We ran DFT (PBEsol) on Pb2HfTiO6 (space group R3m) and found that its effective mass of electrons is 1.18 mₑ.

When YGa2AlN4 (space group I-4m2) is calculated with DFT (PBE), the effective mass of electrons is 0.24 mₑ.

When Ga4Al4P7As (space group P3m1) is calculated with DFT (PBEsol), the effective mass of electrons is 0.31 mₑ.

We ran r2SCAN meta-GGA on Zr3TiO6S2 (space group Pm) (remark: doubtful) and found that its effective mass of electrons is 2.87 mₑ.

We ran DFT (PBEsol) on BNT (space group R3) (remark: doubtful) and found that its effective mass of electrons is 1.61 mₑ.

When Ag2PbGeTe4 (space group Ama2) is calculated with DFT-LDA (remark: doubtful), the effective mass of electrons is 0.57 mₑ.

When ZrTiN2I2 (space group Pmm2) is calculated with r2SCAN+rVV10, the effective mass of electrons is 0.43 mₑ.

We ran r2SCAN+rVV10+SOC on β-indium(II) selenide and found that its effective mass of electrons is 0.11 mₑ. When InSe (phase not stated) is measured, the electron mass is 0.143 m_e.

When scandium orthoaluminate (space group C2/m) (-2.25% biaxial strain in the (001) plane) is calculated with DFT (PBEsol) (remark: doubtful), the effective mass of electrons is 1.30 mₑ.

When a 2D sheet of BiSbSeTe2 (+3% uniaxial strain in its plane, at right angles to a shortest lattice vector) is calculated with r2SCAN meta-GGA, the effective mass of electrons is 0.11 mₑ.

When Al4TeSe2S (space group P3m1) (-0.8% uniaxial strain along [1-100]) is calculated with DFT-LDA, the effective mass of electrons is 0.45 mₑ.

We ran DFT (PBEsol) on InAlAs2 (space group P3m1) and found that its effective mass of electrons is 0.04 mₑ.

When Ga2Al2P3As (space group Cm) (+1% uniaxial strain along [001]) is calculated with DFT (PBE), the effective mass of electrons is 0.14 mₑ.

We ran DFT-LDA on BeHgZn2Te4 (space group C2) (+2.4% biaxial strain in the (001) plane) and found that its effective mass of electrons is 0.07 mₑ.

We ran DFT (PBE) on high tridymite (silicon(IV) oxide) (+1.5% shear strain between [0001] and [1-100]) and found that its effective mass of electrons is 0.59 mₑ. Measurements on SiO2 (amorphous) find an electron mass of 0.5 m_e (film, tunnelling effective mass, thermally grown thin oxide, Fowler-Nordheim tunnelling).

We ran DFT (PBE) on TiSiC2 (space group R3m) and found that its effective mass of electrons is 0.81 mₑ.

We ran PBEsol+D3(BJ) on InGaAlP3 (space group Cm) (at 1 GPa) (remark: doubtful) and found that its effective mass of electrons is 0.34 mₑ.

We ran PBE+D3(BJ) on WSeTe (space group P-6m2) (+3% biaxial strain in the (0001) plane) (remark: doubtful) and found that its effective mass of electrons is 0.44 mₑ.

When a 2D sheet of Al4Se3S is calculated with r2SCAN meta-GGA (remark: doubtful), the effective mass of electrons is 0.50 mₑ.

When lithium chloride (space group P63/mmc) is calculated with DFT (PBE), the effective mass of electrons is 0.48 mₑ.

We ran DFT (PBE) on orthorhombic zinc silicon nitride (space group Pna21) (+1.5% uniaxial strain along [100]) and found that its effective mass of electrons is 0.36 mₑ.

We ran DFT (PBE) on Sn4SSe3 (space group Pm) and found that its effective mass of electrons is 0.17 mₑ.

We ran rev-vdW-DF2 on AlB5N6 (space group Amm2) (at 4.5 GPa) and found that its effective mass of electrons is 0.49 mₑ.

When InGaSe2 (space group P3m1) (+1.5% uniaxial strain along [11-20]) is calculated with PBEsol+D3(BJ) (remark: doubtful: the gap is so narrow that the bands may be inverted), the effective mass of electrons is 0.05 mₑ.